r²SCAN+rVV10 gives C2H12FeN10O6 (space group No. 2) an average second-order on-site IFC of Fe atoms of 217 N/m, an average second-order on-site IFC of C atoms of 804 N/m, an average second-order on-site IFC of O atoms of 534 N/m, an average second-order on-site IFC of N atoms of 587 N/m and an average second-order on-site IFC of H atoms of 236 N/m.

DFT-r2SCAN predicts that Na4UO2(CO3)3 (space group Cc) (remark: signs depend on the cell's orientation) has a d11 coefficient of 2.6 pC/N, a d12 coefficient of -2.5 pC/N, a d13 coefficient of -0.1 pC/N, a d15 coefficient of -3.2 pC/N, a d24 coefficient of 2.8 pC/N and a d26 coefficient of -6.4 pC/N.

r²SCAN+U and HSE06 predicts that BaLuFe4O7 (barium lutetium iron oxide) (space group No. 4) has a ν of the strongest IR band of 345 1/cm, an IR intensity of the most intense mode of 853 km/mol, a total infrared intensity of 8855 km/mol and a frequency of the highest polar LO mode of 650 1/cm.

r²SCAN+U predicts that Bi2Fe4O9 (space group Pbam) has an rms vibrational amplitude of bismuth along a single axis at T = 298 K of 0.085 Å, an rms vibrational amplitude of iron along a single axis at T = 298 K of 0.076 Å and an rms vibrational amplitude of oxygen along a single axis at T = 298 K of 0.101 Å.

DFT-r2SCAN gives SrCu2SiS4 (space group No. 121) (remark: signs depend on the cell's orientation) a r41 Pockels coefficient of 1.69 pm/V and a r63 Pockels coefficient of 0.71 pm/V.

r²SCAN+rVV10 gives 2H-tungsten diselenide a relative change in cell parameter a (%) for a relative volume change of 1% of 0.12 and a Δc/c (%) per 1% ΔV/V of 0.76.

r²SCAN + SOC gives Ba2ZnAsN (space group No. 11) (remark: The undoped crystal's own electrons and holes change the coefficient by 10 μV/K or more up to 10¹⁸ per cm³ at 900 K, and the second set's often at heavier doping and lower temperature too. Those values hang on the gap, and on giving electrons and holes the same relaxation time. r2SCAN usually makes a gap too narrow. HSE06 gives these bands a gap of 1.31 eV) a thermoelectric power of the undoped crystal at 600 K with density-of-states scattering of 595 uV/K and a thermoelectric power of the undoped crystal at 900 K with density-of-states scattering of 412 uV/K.

DFT-r2SCAN predicts that SrMg2Al2N4 (space group Cm) (remark: signs depend on the cell's orientation) has a second-harmonic generation coefficient d12 of -5.33 pm/V, a second-harmonic generation coefficient d11 of 3.28 pm/V, a second-harmonic generation coefficient d13 of 3.21 pm/V, a second-harmonic generation coefficient d31 of -2.08 pm/V, a second-harmonic generation coefficient d33 of -1.09 pm/V and a second-harmonic generation coefficient d32 of 0.03 pm/V.

r²SCAN + SOC gives ordered Cd0.5Zn0.5Te (space group No. 156) an undoped conductivity σ along lattice vector a divided by scattering time τ at 600 K of 0.00014 ×10¹⁸ per Ω m s, an undoped conductivity σ along lattice vector a divided by scattering time τ at 900 K of 0.0072 ×10¹⁸ per Ω m s, a σ_c/τ (undoped, 600 K) of 0.00011 ×10¹⁸ per Ω m s and a σ_c/τ (undoped, 900 K) of 0.0055 ×10¹⁸ per Ω m s.

HSE06 + SOC predicts that conduction-band electrons in Ba2BiInS5 (barium bismuth indium sulfide) (space group No. 36) has a Seebeck coefficient S at T = 600 K and doping concentration 1e+18 cm⁻³ of -636 uV/K, a Seebeck coefficient S at T = 600 K and doping concentration 1e+19 cm⁻³ of -438 uV/K, a Seebeck coefficient S at T = 600 K and doping concentration 1e+20 cm⁻³ of -241 uV/K and a Seebeck coefficient S at T = 600 K and doping concentration 1e+21 cm⁻³ of -56 uV/K.

DFT-r2SCAN predicts that Na2Pd3O4 (sodium palladium oxide) (space group No. 71) has a volume per atom of 12.2 A^3/atom.

DFT-r2SCAN gives rutile tin dioxide an α_V/3 at 1000 K of 5.3 10⁻⁶/K and an α_V/3 at 1300 K of 5.4 10⁻⁶/K.

DFT-r2SCAN gives LaBiCu2O2Se2 (space group No. 99) (remark: signs depend on the cell's orientation) a piezoelectric modulus e15 of -2.13 C m⁻², a piezoelectric modulus e31 of -0.12 C m⁻² and a piezoelectric modulus e33 of -0.21 C m⁻².

HSE06 + SOC predicts that conduction-band electrons in CaB2C2 (space group No. 140) has a Seebeck coefficient S at T = 300 K and doping concentration 1e+18 cm⁻³ of -496 uV/K, a Seebeck coefficient S at T = 300 K and doping concentration 1e+19 cm⁻³ of -300 uV/K, a Seebeck coefficient S at T = 300 K and doping concentration 1e+20 cm⁻³ of -127 uV/K and a Seebeck coefficient S at T = 300 K and doping concentration 1e+21 cm⁻³ of -36 uV/K.

r²SCAN+U predicts that quadruple perovskite YCu3Co4O12 has a specific heat at constant volume at 298 K of 0.495 J/(g K).

r²SCAN and r²SCAN+rVV10 gives TiO(IO3)2 (space group No. 36) an ion-clamped dielectric constant of 4.58, an ionic dielectric constant of 11.3, an index of refraction of 2.14, a n_max − n_min of 0.312, a sub-bandgap reflectance of 0.132 and an electronic polarizability α_e of 19.1 Å³ per formula unit.

DFT-r2SCAN predicts that Sc2O2S (scandium oxysulfide) (space group No. 164) has a vibrational free energy at 50 K of 61 meV atom⁻¹, a vibrational free energy at 100 K of 60 meV atom⁻¹, a vibrational free energy at 200 K of 53 meV atom⁻¹, a vibrational free energy at 298 K of 38 meV atom⁻¹, a vibrational free energy at 600 K of -46 meV atom⁻¹ and a vibrational free energy at 1000 K of -214 meV atom⁻¹.

DFT-r2SCAN gives Ca4AsPO (space group I4mm) (at 300 K) a κ_ph ∥ a of 2.3 W/m-K, a b-axis lattice thermal conductivity of 2.3 W/m-K and a c-axis lattice thermal conductivity of 1.6 W/m-K.

HSE06 + SOC gives conduction-band electrons in double perovskite Sr2CaWO6 (space group No. 14) a Seebeck coefficient S at T = 900 K and doping concentration 1e+18 cm⁻³ of -755 uV/K, a Seebeck coefficient S at T = 900 K and doping concentration 1e+19 cm⁻³ of -557 uV/K, a Seebeck coefficient S at T = 900 K and doping concentration 1e+20 cm⁻³ of -361 uV/K and a Seebeck coefficient S at T = 900 K and doping concentration 1e+21 cm⁻³ of -177 uV/K.

DFT-r2SCAN predicts that K3BiF7 (potassium bismuth fluoride) (space group No. 8) (remark: has imaginary modes; may be too low, without LO-TO splitting) has a highest lattice vibrational frequency of 444 1/cm.

r²SCAN + SOC predicts that holes in irarsite (IrAsS) (space group P213) has a largest ratio of power factor to scattering time at 300 K of 20 ×10¹⁰ W/(m K² s), a largest ratio of power factor to scattering time at 600 K of 52 ×10¹⁰ W/(m K² s) and a largest ratio of power factor to scattering time at 900 K of 74 ×10¹⁰ W/(m K² s).

r²SCAN + SOC gives BaAu2Se2 (barium gold selenide) (space group No. 141) an undoped electrical conductivity over relaxation time at 900 K of 0.00056 ×10¹⁸ per Ω m s.

DFT-r2SCAN predicts that LaAlO3 (lanthanum aluminate) (space group No. 74) (at 600 K) has an a-axis κ_ph within one 100 nm crystallite of 5.5 W/m-K, a κ_L ∥ b (within one 100 nm grain) of 5.0 W/m-K and a grain-interior phonon thermal conductivity parallel to c at 100 nm grain size of 5.2 W/m-K.

DFT-r2SCAN gives SrCu(SeO3)2 (space group No. 15) (at 600 K) a phonon frequency below which 50% of the heat is carried of 51 1/cm and a phonon frequency below which 90% of the heat is carried of 204 1/cm.